When FeCo2PtN (P4/mmm) is calculated with LDA, the electronic density of states near the Fermi level (within about 0.2 eV) is 0.993 states/eV per atom, the spin polarization near E_F is -42.92 % and the largest local magnetic moment (spin contribution) is 2.352 μB.
We ran SCAN on Na2LaYTe4 (P2/m) and found that its calculated E_gap is 1.67 eV.
When Hg2Zn3Se5 (R3m) is calculated with r²SCAN, the heat of formation is -0.57 eV atom⁻¹.
When SrSiCl6 (Fm-3m) is calculated with HSE, the heat of formation is -1.54 eV atom⁻¹.
We ran HSE on chalcopyrite cadmium tin phosphide ([110]–[001] shear strain: +5.4%) and found that its average nearest-neighbor distance is 2.519 Å, its shortest P nearest-neighbour distance is 2.496 Å and its distance from P to its farthest first-shell neighbor is 2.600 Å.
We ran GGA-PBEsol on Zn2SeTe (P3m1) and found that its hole effective mass (harmonic mean over directions) is 0.280 m₀.
We ran HISS on Al2SiO5 (Cmcm) (at the lattice parameters of Al2TiO5) and found that its conduction-band effective mass is 0.40 m₀.
When MoHf2Se3Te3 (P3m1) is calculated with r2SCAN+rVV10, the calculated density is 7.560 g/cm³, the average nearest-neighbor distance is 2.712 Å, the lattice constant a is 3.725 Å, the unit-cell parameter c is 19.61 Å and the mean distance between the hafnium site and the 6 closest atoms is 2.705 Å.